First-principles data

Task: estimate the r2SCAN result for a neutral H interstitial in Au2Bi3 in P63/mmc (30-atom cell).
Answer: largest shift of a host atom 0.221 Å

Task: estimate the r2SCAN result for a neutral Li interstitial in In₂Ga₅Sb₇ in #1 (28-atom cell).
Answer: largest shift of a host atom 0.152 Å

Task: estimate the r2SCAN result for a neutral Li interstitial in TlNiGaF₆ in #149 (27-atom cell).
Answer: largest shift of a host atom 0.221 Å

Q: What does r2SCAN give for a neutral B interstitial in Ta₅Nb₂MoC₈ in #12 (32-atom cell)?
A: The largest shift of a host atom is 0.466 Å.

Task: estimate the r2SCAN result for a neutral H interstitial in HfCuGaAl in #47 (32-atom cell).
Answer: largest shift of a host atom 0.247 Å

Task: estimate the r2SCAN result for a neutral Ba interstitial in BaGa3Si in I4mm (45-atom cell).
Answer: largest shift of a host atom 2.465 Å

Task: estimate the r2SCAN result for the neutral C self-interstitial in Zr₃CN₂ in #187 (36-atom cell).
Answer: largest shift of a host atom 0.643 Å

Task: estimate the r2SCAN result for the neutral Si self-interstitial in PdSi₂P₃ in #44 (30-atom cell).
Answer: largest shift of a host atom 0.335 Å

Q: What does r2SCAN give for a neutral Se interstitial in CdHgZn6Se8 in P-42m (32-atom cell)?
A: The largest shift of a host atom is 1.177 Å.

Q: What does r2SCAN give for the neutral Mg self-interstitial in Rb₂MgZnF₆ in #123 (30-atom cell)?
A: The largest shift of a host atom is 3.976 Å.

Task: estimate the r2SCAN result for the neutral P self-interstitial in Hf₄Bi₂AsP in #164 (32-atom cell).
Answer: largest shift of a host atom 0.422 Å

Task: estimate the r2SCAN result for the neutral Li self-interstitial in LiAcSbH in #156 (32-atom cell).
Answer: largest shift of a host atom 0.807 Å

Task: estimate the r2SCAN result for a neutral N interstitial in Pt2PdSi4 in R-3m (28-atom cell).
Answer: largest shift of a host atom 0.628 Å

Q: What does r2SCAN give for the neutral Al self-interstitial in Ga₆AlAs₄Sb₃ in #1 (28-atom cell)?
A: The largest shift of a host atom is 0.190 Å.

Task: estimate the r2SCAN result for a neutral Ar interstitial in Ba₅InGa₂ in #140 (32-atom cell).
Answer: largest shift of a host atom 0.279 Å

Q: What does r2SCAN give for a neutral F interstitial in MgCd₃SeTe₃ in #156 (32-atom cell)?
A: The largest shift of a host atom is 0.684 Å.